First-principles data

[r2SCAN+rVV10] BaAuIn₃ (space group I4mm, tetragonal): formation energy = -0.61 eV per atom
[AM05] Li₃Y₂ScS₃Te₃ (space group P31m, trigonal) (remark: doubtful: it includes the strain energy of another functional's geometry): formation energy = -1.47 eV per atom
[AM05] Zr₆CoSe₂ (space group P-62m, hexagonal): formation energy = -0.78 eV per atom
[r2SCAN+D4+SOC] La₆Sb₂Se₃S (space group C2, monoclinic) (remark: doubtful: it includes the strain energy of another functional's geometry): formation energy = -2.05 eV per atom
[r2SCAN meta-GGA] Na3LiZn2Ge2Se8 (space group P1): formation energy = -0.86 eV per atom
[DFT-LDA] MgGeS2 (space group P63mc): formation energy = -0.80 eV per atom
[PET-MAD-S 1.6 (machine-learned potential)] Zn₆Se₅S (space group P31m, trigonal): formation energy = -0.89 eV per atom
[r2SCAN meta-GGA] Ge₂SSe (space group R-3m, rhombohedral): formation energy = -0.14 eV per atom
[r2SCAN+SOC] Hg3BiClI2 (space group Pm): formation energy = -0.38 eV per atom
[optB86b-vdW] MgPb₂SnTe₂S₂ (space group P2/m, monoclinic) (remark: doubtful: it includes the strain energy of another functional's geometry): formation energy = -0.58 eV per atom
[DFT-LDA] NaBiW₂O₈ (space group I-4, tetragonal) (remark: doubtful: it includes the strain energy of another functional's geometry): formation energy = -2.27 eV per atom
[PET-OMat-S (machine-learned potential)] SrS₃ (space group P-42₁m, tetragonal): formation energy = -1.00 eV per atom
[DFT-LDA] ZrNb₂C (space group Cmmm, orthorhombic) (remark: doubtful: it includes the strain energy of another functional's geometry): formation energy = -0.38 eV per atom
[r2SCAN-L] Cs₂LiAlCl₆ (space group P-3m1, trigonal): formation energy = -2.05 eV per atom
[TM] Na₂AgInSe₂ (space group P-6m2, hexagonal): formation energy = -0.42 eV per atom
[optB88-vdW] PoAlGaS4 (space group I-4): formation energy = -0.90 eV per atom
[PET-OMat-S (machine-learned potential)] Ni₃InSn₂ (space group P6/mmm, hexagonal): formation energy = -0.25 eV per atom
[DFT-LDA] BaLaCuS₃ (space group Cmcm, orthorhombic) (remark: doubtful: it includes the strain energy of another functional's geometry): formation energy = -1.84 eV per atom
[BLYP] NiCu (space group I4₁/amd, tetragonal): formation energy = 0.05 eV per atom
[r2SCAN meta-GGA] KRb2InCl6 (space group R-3): formation energy = -1.96 eV per atom
[PBEsol+D3(BJ)] Ba₃BPO₃ (space group P6₃/mmc, hexagonal) (remark: doubtful: it includes the strain energy of another functional's geometry): formation energy = -2.33 eV per atom
[DFT (PBEsol)] NbTiSb (space group P4/nmm, tetragonal): formation energy = -0.29 eV per atom
[r2SCAN+rVV10] MgTlInSnS4 (space group I222): formation energy = -0.78 eV per atom
[AM05] In₄SbPBi₂ (space group I-4, tetragonal): formation energy = -0.03 eV per atom
[DFT (PBEsol)] La₂Rh₄NiPdB₂ (space group I4/mmm, tetragonal): formation energy = -0.65 eV per atom
[PET-OMat-S (machine-learned potential)] Ti₈NbVCo₂ (space group I4/mmm, tetragonal) (remark: doubtful: it relaxed to a cell whose proportions differ from the given one's by over 8%): formation energy = -0.08 eV per atom
[DFT (PBEsol)] MgCu₂Ga (space group P4/mmm, tetragonal): formation energy = -0.11 eV per atom
[SCAN+rVV10] CsBaSrO₆I (space group R3, rhombohedral) (remark: doubtful: it includes the strain energy of another functional's geometry): formation energy = -1.98 eV per atom
[r2SCAN meta-GGA] Ta7In (space group Fm-3m): formation energy = 0.16 eV per atom
[RPA@r2SCAN] HfMnCoGe (space group F-43m): formation energy = -0.29 eV per atom
[TM] Ti3WIr2 (space group P4/mmm) (remark: doubtful: it includes the strain energy of another functional's geometry): formation energy = -0.60 eV per atom
[DFT (PBEsol)] CdHgZn₄Se₂Te₄ (space group P2, monoclinic): formation energy = -0.30 eV per atom